## V_Si with 4 H atoms added, near the interface of Si₄O₅N₂ on Si(001), 3.4 Å into the Si from interface 1
hybrid DFT (HSE06) results
remark: one site in one model
total spin magnetic moment (q = 0): 0.00 μ_B

## Al(C2H5)2(dmap) adsorbed on Al-terminated Ni2Al3(10-11), dmap: 1-dimethylamino-2-propoxide
RPBE//rev-vdW-DF2 results
remark: the same calculation in rev-vdW-DF2 missed its lab check
E_ads (negative if bound): -0.29 eV
formation energy referenced to solid Al and gas-phase CH₄, H₂O, NH₃ and H₂: 7.48 eV

## hydroxylated hexagonal La₂O₃(0001) (10.0 OH/nm²), N atom (in C6H6N; bonded to H and C, and to 2 La of the surface) of the adsorbed product of the step OH* + aniline → NHPh* + H2O, coverage 0.83 per nm²
r2SCAN ΔSCF on r2SCAN+rVV10 geometries results
remark: not checked against measurements; one of several forms of this termination; the surface is metastable, as it has a lower form; the product may have lower forms; a little less sure, as it converged slowly
N 1s core-level shift with respect to N bound to 2 H and C in gaseous aniline: -4.50 eV
final-state (screening) part of the N 1s shift (relative to N bonded to 2 H and C in gaseous aniline): -2.19 eV

## amorphous indium gallium oxide with an atomic In:Ga ratio of 1:5, O atom (bonded to 1 In and 2 Ga; 2.94 Å from the defect) at an O vacancy holding one H (charge -1; as H on metal; the missing O was bonded to 1 In and 2 Ga; nearest metals Ga at 1.6 Å, In at 1.7 Å, Ga at 2.2 Å, Ga at 3.3 Å and In at 3.4 Å)
DFT (r2SCAN) results
remark: not checked against measurements; a learned potential made the glass; metals trap two of the electrons, and in HSE06 such forms are almost never as stable as charge +1; includes a lasting rearrangement of the glass; without the cell's charged background, about 0.2 eV higher per unit of positive charge; with the core hole its sign may differ
initial-state O 1s core-level binding energy shift relative to the O average in the defect-free film: 0.23 eV
change in the atom's initial-state O 1s binding energy on introducing the defect: -0.06 eV

## the intermediate in the aqueous cleavage of the Si-O bond of Si(OH)2-O in the ring Si(OH)2O(SiH2O)4 (a cluster model of SiO2) by HO2⁻ (keeping its O-O bond), 3 further explicit waters, etchant at 1 mol/L, associative path; at this point: adduct
B3LYP-D4/C-PCM results
r(Si–O_leaving): 1.684 angstrom

## Sn-doped polar orthorhombic ZrO₂ (Pca2₁) with Sn on 6.25% of cation sites, (111) film at -2% biaxial strain, one quasi-random Zr30Sn2O64 cell, single domain, axis 1 the long one and 3 along the polarization as counted from fluorite
DFT (PBEsol) results
remark: not checked against measurements
e33: -2.19 C/m2
e31: -1.46 C/m2
e32: -1.98 C/m2
e15: -0.19 C/m2
e24: 0.73 C/m2

## rutile SnO₂, clean (110) surface, ordered monolayer of the sulfonic acid C8H18O3S (R-SO3H → RSO3* + H*, R = octyl, H* on a surface anion)
rev-vdW-DF2 results
remark: not checked against measurements; sensitive to the slab's thickness; a small difference, which magnifies errors
differential reaction energy per molecule from 2.33 to 3.11 molecules/nm² (negative = favorable): -2.2 eV

## short-circuited TiN(111)/Hf₀.₅Zr₀.₅O₂(001)/TiN(111) capacitor with a polar Pca2_1 film and Ti-terminated electrodes, 8 cation planes thick, ordered alloy, rock-salt TiN strained to fit the film, abrupt single-domain model, polarization counted from cubic fluorite, with 1 O removed for each outermost cation at its top interface, polarized away from the top interface
LDA on r2SCAN+rVV10 geometries results
remark: the same calculation in HSE06 missed its lab check; the film became distorted at an interface
EC − EF at the interface that the polarisation points towards: 0.33 eV